{"compound": "LiZnPO4", "space_group": "I-4", "system": "(100) surface, 4.7 Å film", "method": "HSE06 hybrid DFT", "calculated bandgap energy [eV]": 5.64}
{"compound": "Ta5Pd", "space_group": "P-1", "method": "HSE12s", "calculated bandgap energy [eV]": 0.00}
{"compound": "YMn3Al2Ga2O12", "space_group": "#12", "method": "DD-RSH-CAM", "remark": "not the ground state", "calculated bandgap energy [eV]": 5.92}
{"compound": "Sc4Ag2ZnGa", "space_group": "#166", "method": "r2SCAN meta-GGA", "calculated bandgap energy [eV]": 0.00}
{"compound": "(001) HgP2 surface", "space_group": "#96", "system": "thickness t = 9.8 Å", "method": "HISS", "calculated bandgap energy [eV]": 2.12}
{"compound": "Zn4SeTe2S", "space_group": "Cm", "method": "DFT-LDA", "calculated bandgap energy [eV]": 0.74}
{"compound": "(11-20) YScAsTe surface", "space_group": "#160", "system": "thickness t = 6.0 Å", "method": "HSE06 hybrid DFT", "calculated bandgap energy [eV]": 0.00}
{"compound": "LiCaBi", "space_group": "Pnma", "system": "(100) surface, 11.5 Å film", "method": "HSE06 hybrid DFT", "calculated bandgap energy [eV]": 0.90}